First-principles data

We ran GGA-PBEsol on TiVO4 (space group I41md) and found that its ΔH_f is -2.79 eV atom⁻¹.
When NiI3 (space group R-3) is calculated with rVV10, the ΔH_f is -0.48 eV atom⁻¹.
When HfGe₂BiO₈ (space group No. 119) is calculated with r2SCAN+D3(BJ), the ΔH_f is -2.10 eV atom⁻¹.
When NbVCo₂ intermetallic (space group No. 123) is calculated with N12 (remark: doubtful: it includes the strain energy of another functional's geometry), the ΔH_f is -0.13 eV atom⁻¹.
We ran r²SCAN on Cs₄BaSrCd₂As₄ (space group No. 121) and found that its ΔH_f is -0.77 eV atom⁻¹.
When Cs2KRbTe6 (space group Cm) is calculated with MS2, the ΔH_f is -0.81 eV atom⁻¹.
We ran PBEsol+D3(BJ) on AgBS2 (space group C2/c) (remark: doubtful: it includes the strain energy of another functional's geometry) and found that its ΔH_f is -0.28 eV atom⁻¹.
When TaPd intermetallic (space group No. 123) is calculated with AM05 (remark: doubtful: it includes the strain energy of another functional's geometry), the ΔH_f is -0.31 eV atom⁻¹.
When BaSr₄Zn intermetallic (space group No. 123) is calculated with r²SCAN, the ΔH_f is -0.04 eV atom⁻¹.
We ran BEEF-vdW on scandium tin telluride (Sc₇Sn₂Te₂) (space group No. 44) (remark: doubtful: it includes the strain energy of another functional's geometry) and found that its ΔH_f is -0.67 eV atom⁻¹.
We ran WC on manganese palladium platinum telluride (Mn₂PdPtTe₈) (space group No. 12) (remark: doubtful: it includes the strain energy of another functional's geometry) and found that its ΔH_f is -0.20 eV atom⁻¹.
When barium platinum silicide (Ba₂PtSi) (space group No. 160) is calculated with r²SCAN, the ΔH_f is -0.76 eV atom⁻¹.